Calculated properties

Crystal  Space group  Functional  Highest zone-center phonon frequency of the computed cell [cm^-1]
LaRuSi3  Fmm2  PET-OMat-S (machine-learned potential)  399.3
cubic lead fluoride  -  PBEsol0  338.3